BeCN$_2$ in I$\bar{4}$m2, +1% uniaxial strain along [001] by LDA => volume 9.1 A^3/atom